DFT results

| Crystal | System | Method | Remark | Result |
|---|---|---|---|---|
| W(110), with half a layer of O in threefold hollows (2×1) | C atom (in C2H6N; bonded to 3 H and N; one of 2 alike) of the adsorbed product of the step Hf(NMe2)4 → Hf(NMe2)3* + NMe2*, coverage 0.88 per nm² | r²SCAN ΔSCF on r²SCAN+rVV10 geometries | not checked against measurements; the product may have lower forms | core-level C 1s binding-energy shift (relative to C bonded to 3 H and N in gaseous Hf(NMe2)4, a mean over 8 such atoms, after adding the adsorbate-free surface's work function) -0.59 eV; initial-state part of the C 1s shift (relative to C bonded to 3 H and N in gaseous Hf(NMe2)4, a mean over 8 such atoms, after adding the adsorbate-free surface's work function) 1.61 eV; final-state (screening) part of the C 1s shift (relative to C bonded to 3 H and N in gaseous Hf(NMe2)4, a mean over 8 such atoms, after adding the adsorbate-free surface's work function) -2.20 eV |
| pristine AlN (10-10) facet | C atom (in C4H10AlO; bonded to 3 H and Al) of reacted AlMe2(OiPr) (split into C4H10AlO (on Al and N) and CH3 (on Al)), adsorption density 0.59 nm⁻² | HSE06 ΔSCF on r²SCAN+rVV10 geometries | not checked against measurements; other products may be lower | ΔBE(C 1s) vs. C bonded to 3 H and Al in AlMe2(OiPr)(g) -0.90 eV |
| fluorinated wurtzite-phase ZnO(10-10) carrying 11.9 F/nm² | C atom (bonded to 3 H and Si; one of 3 alike) of intact adsorbed SiMe3(NMe2), adsorption density 0.75 nm⁻² | r²SCAN ΔSCF on r²SCAN+rVV10 geometries | not checked against measurements; the surface is metastable, as it has a lower form; a bond of the surface opens | C 1s core-level shift (CLS) from the C site with 3 H and one Si as nearest neighbors in an isolated DMATMS molecule 1.01 eV; initial-state C 1s CLS (ref.: C bonded to 3 H and Si in gas-phase DMATMS) 1.82 eV; final-state contribution to the C 1s core-level shift relative to C bonded to 3 H and Si in gas-phase SiMe3(NMe2) -0.81 eV |
| hydroxylated α-Al2O3(0001), with 15.3 bridging OH per nm² | C atom (in a molecule with no bond to the surface; bonded to H, O and C) of intact adsorbed benzaldehyde, coverage 0.73 per nm² | r²SCAN ΔSCF on r²SCAN+rVV10 geometries | not checked against measurements; less sure, as electrons probably drifted into a level that the hole pulls down | core-level C 1s binding-energy shift (relative to C bonded to H, O and C in gaseous benzaldehyde) -1.25 eV; final-state (screening) part of the C 1s shift (relative to C bonded to H, O and C in gaseous benzaldehyde) -1.31 eV |
| amorphous HfO2 with 6.7 F per nm² | C atom (bonded to O and 2 C; one of 2 alike) of intact adsorbed acetylacetone (enol), coverage 0.84 per nm² | r²SCAN ΔSCF on r²SCAN+rVV10 geometries | not checked against measurements; one small patch, and a learned potential made the glass; the surface is metastable, as it has a lower form; less sure, as electrons probably drifted into a level that the hole pulls down | core-level C 1s binding-energy shift relative to C bonded to O and 2 C in gaseous Hacac, C-O 1.25 Å, C-C 1.43 to 1.50 Å 0.75 eV; final-state (screening) part of the C 1s shift (relative to C bonded to O and 2 C in gaseous Hacac, C-O 1.25 Å, C-C 1.43 to 1.50 Å) -1.36 eV |
| adsorbate-free β-Si₃N₄(0001) | C atom (bonded to 3 H and N; one of 4 alike) of intact adsorbed SiMe2(NMe2)2, adsorption density 0.67 nm⁻² | r²SCAN ΔSCF on r²SCAN+rVV10 geometries | not checked against measurements; the surface is metastable, as it has a lower form; at best metastable, as a reacted form is lower | C 1s binding energy shift relative to C bonded to 3 H and one N in gas-phase SiMe2(NMe2)2 0.18 eV; initial-state term of the carbon 1s core-level shift (CLS), taking carbon bonded to 3 H and N in an isolated (CH₃)₂Si[N(CH₃)₂]₂ molecule as zero 1.47 eV; final-state contribution to the C 1s binding-energy shift relative to C bonded to 3 H and N in gas-phase SiMe2(NMe2)2 -1.29 eV |
| bare Ge(100), with buckled dimers (p(2×2)) | C atom (bonded to 3 H and N; one of 6 alike) of intact adsorbed SiH(NMe2)3, coverage 0.78 per nm² | r²SCAN ΔSCF on r²SCAN+rVV10 geometries | not checked against measurements | C 1s CLS (ref.: C bonded to 3 H and N in SiH(NMe2)3 gas) 1.02 eV; ΔBE_initial(C 1s) vs. C bonded to 3 H and N in SiH(NMe2)3(g) 2.11 eV; ΔEFS, final-state part of the C 1s CLS referenced to C bound to 3 H and N in gaseous HSi(NMe2)3 -1.09 eV |
| bare (111)-oriented copper surface | C atom (bonded to 3 H and C; one of 3 alike) of intact adsorbed tBuNHNH2, adsorption density 1.14 nm⁻² | r²SCAN ΔSCF on r²SCAN+rVV10 geometries | not checked against measurements; the hole is probably overscreened in this small cell | core-level C 1s binding-energy shift (relative to C bonded to 3 H and C in gaseous tBuNHNH2, a mean over 3 such atoms, after adding the adsorbate-free surface's work function) 0.15 eV; final-state (screening) part of the C 1s shift (relative to C bonded to 3 H and C in gaseous tBuNHNH2, a mean over 3 such atoms, after adding the adsorbate-free surface's work function) -1.81 eV |